When H_i close to the Si(110)–SiO₂ boundary (0.1 Å from interface 2 into the Si, q = +1: bonded to 2 Si, q = -1: bonded to 1 Si) is calculated with HSE06 (remark: one site in one model; its depth differs with its charge; this method missed its lab check), the thermodynamic charge-state transition energy (+1/-1) from the top of the silicon valence band is 0.76 eV, the (+1/-1) charge transition level below the CBM of Si is 0.37 eV, the E(+1/-1) − EV, with EV of amorphous SiO₂ is 4.36 eV and the energy from the +1/-1 transition level up to the amorphous SiO₂ CBM is 3.12 eV.